DFT results

- gas-phase abstraction Si(CH3)3(N(CH3)2) + Cl → Si(CH2)(CH3)2(N(CH3)2) + HCl: ωB97X-D3(BJ) Cl-H distance (new bond in the second product) 1.28 Å, Cl-H Mayer bond order (new bond in the second product) 0.99, Hirshfeld charge on the Cl in the second product -0.13 e